DFT results

C8H15N3O2S (P-1, No. 2) / HSE06 / calculated bandgap 4.2 eV